Calculated properties

gaseous GaCl3(NH3)⁻, doublet, in loosely held pieces, anion of: amminetrichlorogallium | ωB97X-D3(BJ) | zero-point energy: 1.077 eV | lowest harmonic wavenumber: 64 cm-1 | highest harmonic wavenumber: 3591 cm-1